DFT results

PtSnNb2S8 (No. 6) was studied in r²SCAN, where its density of states within about 0.4 eV of the Fermi level equals 0.313 states/eV per atom. Within HSE06, Pt5NiCu6 (No. 71) is found to have a density of states within about 0.4 eV of the Fermi level of 0.477 states/eV per atom. Within HSE06, Y2Hf2N3 (010) (No. 12) (5.0 Å film) is found to have a calculated band gap of 0.00 eV. Within HSE06, a V_{P} (q = 0) center (site 4 of 6) in Ga7P6Sb (No. 160) (42-atom cell) is found to have a calculated gap between filled and empty levels of 0.000 eV.